First-principles data

Formula  Symmetry  Case  Functional  Remark  Result
MnNb2S4Se2  P3m1  -  HSE12  not the ground state  maximum spin magnetic moment on a single atom 3.918 Bohr magnetons
monoclinic Cd2Mg2S5Zn  Cm  (010) facet, 6.0 Å film  HSE06  -  avg. NN distance r_NN 2.377 angstrom; vertical distance between the film's topmost and bottommost nuclei 4.373 angstrom; shortest interatomic contact 2.258 angstrom
tetragonal AuRh3Y4  P4/mmm  neutral Au vacancy, 32-atom cell  HSE06  -  mean density of states in a window of roughly ±0.4 eV centred on E_F 0.465 states/eV per atom
orthorhombic CaClCs2I3  Immm  (100) facet, 10.7 Å film  WC  doubtful: it includes the strain energy of another functional's geometry  γ_surf 0.2 J/m2